We ran r²SCAN on a H_{i} center in Y2ThCu4 [Immm] and found that its binding energy for single-H insertion is 0.93 eV, its volume change on inserting one H atom is 0.8 Å³ and its difference in total cell magnetic moment (with minus without one interstitial H atom) is 0.00 μB. We ran r²SCAN on Ta3WB4 [Amm2] and found that its V/N is 11 Å3/atom. We ran VASP (PBEsol, Makov-Payne) on fourfold vacancy beside Si and Zr in HfO2, 3.5 nm on 3.2 nm of SiO2 and found that its MW is 4.18 V, its common logarithm of the retention lifetime in seconds is 7.74 and its log₁₀(t_erase/s) is -0.447. When Mg4Nb2O9 [P-3c1] is calculated with r²SCAN, the density is 4.39 g/cc, the decomposition energy ΔE_d (compound minus competing phases) is -16 meV/atom and the cohesive energy of the solid is 6.02 eV atom⁻¹. When the (001) face of gallium(I) chloride [C2/m] is calculated with HSE06, with the vacuum from r²SCAN+rVV10, the HSE06 ionisation potential (IP) is 5.06 eV and the depth of the HSE06 conduction band edge below the vacuum level at the most stable surface is 3.82 eV. When Ga-doped Ge (30 nm, 1×10²⁰ cm⁻³) on P-doped Ge (1×10¹⁷ cm⁻³) annealed for 0.2 s at 750 °C is calculated with VASP (LDA), the active dopant concentration at zero depth is 9.99 10¹⁹ cm⁻³. We ran r²SCAN on RhSn4 [Ccce] and found that its heat of formation is -0.2 eV atom⁻¹. When Sr2ScIrSb2 [P-4m2] is calculated with r²SCAN+rVV10, the density is 6.84 g/cc, the decomposition energy ΔE_d (compound minus competing phases) is 260 meV/atom, the cohesive energy of the solid is 4.44 eV atom⁻¹ and the density of states at the Fermi level is 0.30 per eV per atom.